With PBE, we obtain for a (10$\bar{1}$0)-oriented surface of SnNaSb (P6$_{3}$mc) (14.9 Å thick) a calculated bandgap of 0.00 eV.
With MACE-MPA-0+D3(BJ) (machine-learned potential), we obtain for a sheet of MoSSe (P63mc) (3 layers) a cleaving energy of 0.56 J/m².